Calculated properties

Formula	Symmetry	System	Method	Remark	Result
bare β-Ga2O3(010)	-	F atom (bonded to 2 Ga of the surface) of reacted HF (split into F (on Ga) and H (on O)), coverage 0.73 per nm²	PBEsol ΔSCF on r2SCAN+rVV10 geometries	its lab check passed, but had no case like this; the surface is metastable, as it has a lower form; other products may be lower	F 1s BE (vs. E_vac of the adsorbate-free surface, one-point calibration to experiment) 691.34 eV
α-Al2O3	R-3c	interstitial Ni, charge +2, spin 1, about S6 symmetry, nucleus: O with 4 Al at 1.85 to 1.99 Å, 4.62 Å from the atom with the most spin, mean of 6 alike	r2SCAN on HSE06 geometries	in a test radical the isotropic part was over 25% off the all-electron value	isotropic ¹⁷O hyperfine constant A_iso -0.81 MHz; ¹⁷O dipolar hyperfine coupling T (A∥ = a_iso + 2T) -0.30 MHz
ordered Mg0.75Cd0.25Te	No. 215	phosphorus interstitial defect (P_i), atomically ordered alloy	r2SCAN+rVV10	the guest may have taken a host atom's site	Bader charge of the P atom in charge state +3 0.08 e
one-layer-thick 2D WS2	-	one impact of a neutral 15 eV Ar atom, normal incidence (polar angle 0°), impact parameter 0.1 Å to the highest W atom and 1.77 Å and 1.80 Å to two top-layer S atoms, slab temperature 0 K, depths below the host's topmost atom, negative above	r2SCAN molecular dynamics	one trajectory, not a mean	projectile kinetic energy E_k at time 74.4 fs 2.72 eV; projectile kinetic energy E_k at time 90.5 fs 4.44 eV; projectile kinetic energy E_k at time 103.9 fs 5.27 eV; projectile kinetic energy E_k at time 116.7 fs 5.42 eV
a-InZnO (In:Zn = 1:2)	-	O atom (neighbours In at 2.05 Å (which has 4 O), In at 2.15 Å (5 O), In at 2.27 Å (5 O); 2.35 Å from the defect) at an O vacancy (charge +2; the missing O was bonded to 2 In and 2 Zn; nearest metals Zn at 2.2 Å, In at 2.5 Å, Zn at 2.6 Å, In at 2.6 Å and Zn at 3.3 Å)	HSE06 ΔSCF on r2SCAN geometries	not checked against measurements; a learned potential made the glass; without the cell's charged background, about 0.2 eV higher per unit of positive charge	O 1s binding energy relative to the average for oxygen in the defect-free film 0.06 eV
aqueous Si-O scission with NH3 as the etching species (SiF3-OSiH3 cluster for SiO2)	-	explicit solvation by 3 further H2O, 1 mol dm⁻³ etchant, by an associative mechanism	DLPNO-CCSD(T)/CBS//B3LYP-D4 plus ωB97M-V/SMD solvation	this method missed its lab check; another of the molecules may react from a side branch more easily	activation free energy at 25 °C (largest rise from the reactants or any earlier minimum) 43.8 kJ/mol; common logarithm of the transition-state theory (TST) rate per bond per second in 1 molar etchant at 25 °C 5.1
(100) LiF	-	ligand transfer F* + Zn(C2H5)2 → C2H5* + ZnF(C2H5), which hands C2H5 to a top Li atom (originally bonded to 5 F), 1.18 nm² supercell	rev-vdW-DF2//r2SCAN+rVV10	r2SCAN+rVV10 missed its lab check on barriers; no saddle was found	intrinsic activation energy (relative to the adsorbed reactant) 2.85 eV
bond scission in CH3CH* yielding CH2CH* + H* on Si-terminated HfSi(210) (axes chosen so that b < c < a)	-	-	harmonic transition-state theory on r2SCAN+rVV10//rev-vdW-DF2	the same calculation in rev-vdW-DF2 missed its lab check on barriers	log10 of the forward rate constant in s⁻¹ at 200 °C 5.2; log10 of the forward rate constant in s⁻¹ at 300 °C 6.5; log10 of the forward rate constant in s⁻¹ at 400 °C 7.5; common logarithm of the rate constant of the back reaction in s⁻¹ per site, at 300 °C and unit coverages 9.2
O interstitial in amorphous In-Ga-Zn-O (In:Ga:Zn = 4:1:1)	-	site whose q = 0 relaxed structure is a peroxide, cation distances 2.01 Å (Zn), 2.21 Å (In) and 2.65 Å (In) for one O, 2.20 and 2.26 Å (both In) for the other, n-type limit with E_F at the CBM, ½O2 reservoir	r2SCAN	a learned potential made the glass; not checked against measurements, and a related check on crystals missed; one site in one model	formation energy in charge state -2 -0.49 eV
non-crystalline In–Ga–Zn oxide with [In]:[Ga]:[Zn] = 5:1:3	-	In atom (neighbours O at 2.12, 2.18, 2.21, 2.25 and 2.26 Å; H at 1.95 Å; nearest metal In at 3.10 Å; 1.95 Å from the defect) at an O vacancy holding one H (charge +1; as H on metal; the missing O was bonded to 4 In; nearest metals In at 2.0 Å, In at 2.0 Å, In at 2.3 Å, In at 3.6 Å and In at 3.6 Å)	HSE06 ΔSCF on r2SCAN geometries	not checked against measurements; a learned potential made the glass; without the cell's charged background, about 0.2 eV higher per unit of positive charge	In 3d binding energy relative to the average for indium in the defect-free film 0.26 eV
2H-aluminum nitride	-	silicon replacing aluminum complexed with a vacant nitrogen site (Si_Al–Va_N), charge -1, spin 1/2, about Cs symmetry, nucleus: Al with 3 N at 1.93 to 1.95 Å, 2.71 Å from the atom with the most spin, mean of 2 alike	HSE06	the sign means little, as η is near 1	²⁷Al C_Q 6.00 MHz; EFG asymmetry parameter η 0.96
Au	Fm-3m	free-standing 0.71 nm thick (111) film, 3 atomic layers, with 6.8 O atoms/nm² adsorbed in an ordered layer on the top face	PBEsol on rescaled r2SCAN geometries	not checked against measurements; partly reconstructed from the ideal cut	energy of adsorption per oxygen atom from 1/2 O2, negative when bound, neglecting zero-point vibrations 0.14 eV